DFT results

Task: estimate the the study of a defect (r2SCAN, against HSE06's band edges) result for O vacancy in Ga2Si2O7 (P21/c).
Answer: mid-gap defect formation energy in the most favourable chemical-potential limit 1.08 eV

Task: estimate the the study of a defect (r2SCAN, against HSE06's band edges) result for interstitial Ga in Sc4Hf3O12 (P-1).
Answer: mid-gap defect formation energy in the most favourable chemical-potential limit 1.36 eV and interstitial formation energy at mid-gap (elemental reference) 1.36 eV

Task: estimate the the study of a defect (r2SCAN, against HSE06's band edges) result for H in an interstitial position (H_{i}) in CuPt-ordered In0.5Ga0.5P (R3m).
Answer: mid-gap defect formation energy in the most favourable chemical-potential limit 1.65 eV

Task: estimate the the study of a defect (r2SCAN+rVV10, against HSE06's band edges) result for Mo-site As (As_{Mo}) in α-hafnium molybdate.
Answer: mid-gap defect formation energy in the most favourable chemical-potential limit 1.29 eV

Q: What does the study of a defect (r2SCAN+rVV10, against HSE06's band edges) give for C in an interstitial position (C_{i}) in stannite SnCdCu2Te4?
A: The mid-gap defect formation energy in the most favourable chemical-potential limit is 4.58 eV and the interstitial formation energy at mid-gap (elemental reference) is 4.58 eV.

Q: What does the study of a defect (r2SCAN+rVV10, against HSE06's band edges, with one trapped carrier's self-interaction removed) give for C on Se's site in MgZnSe2 (Pmn21)?
A: The mid-gap defect formation energy in the most favourable chemical-potential limit is 3.99 eV and the defect formation energy at mid-gap on the lowest-energy site under the most favorable growth conditions is 3.99 eV.

Q: What does the study of a defect (r2SCAN+rVV10, against HSE06's band edges) give for Tl on Ge's site in GeAs2Se4 (R-3m)?
A: The mid-gap defect formation energy in the most favourable chemical-potential limit is 0.07 eV and the defect formation energy at mid-gap on the lowest-energy site under the most favorable growth conditions is 0.07 eV.

Task: estimate the the study of a defect (r2SCAN, against HSE06's band edges, with one trapped carrier's self-interaction removed) result for Li in an interstitial position (Li_{i}) in ZrCa2O4 (Pbam).
Answer: mid-gap defect formation energy in the most favourable chemical-potential limit -0.32 eV and interstitial formation energy at mid-gap (elemental reference) -0.54 eV

Task: estimate the the study of a defect (r2SCAN+rVV10, against HSE06's band edges) result for Al-site Pt (Pt_{Al}) in BiAl2P (I-42d).
Answer: mid-gap defect formation energy in the most favourable chemical-potential limit 4.21 eV

Q: What does the study of a defect (r2SCAN+rVV10, against HSE06's band edges) give for Sn on Se's site in Zn2TeSe (R3m)?
A: The mid-gap defect formation energy in the most favourable chemical-potential limit is 1.76 eV and the defect formation energy at mid-gap on the lowest-energy site under the most favorable growth conditions is 1.76 eV.

Task: estimate the the study of a defect (r2SCAN, against HSE06's band edges) result for Co in an interstitial position (Co_{i}) in W4Sr7O19 (C2/m).
Answer: mid-gap defect formation energy in the most favourable chemical-potential limit -0.47 eV and formation energy of interstitial Co at mid-gap, referenced to elemental Co -0.47 eV

Task: estimate the the study of a defect (r2SCAN+rVV10, against HSE06's band edges) result for Ag on Cd's site in wurtzite CdTe (P63mc).
Answer: mid-gap defect formation energy in the most favourable chemical-potential limit 0.27 eV